MACE-MPA-0 (machine-learned potential) predicts that HfO3Sr (Cmcm) has a volume of 13.9 Å^3/atom.
HSE predicts that ordered PtS0.5Se1.5 (Cm) has a calculated band gap of 0.00 eV.
r²SCAN predicts that AlGa5N6 (R3) ((0001) in-plane biaxial strain of -0.8%) has an electron effective mass m* of 0.21 m₀.
PBE+D3(BJ) predicts that NbReSn2S8 (Pmm2) has a volume of 20.3 Å^3/atom.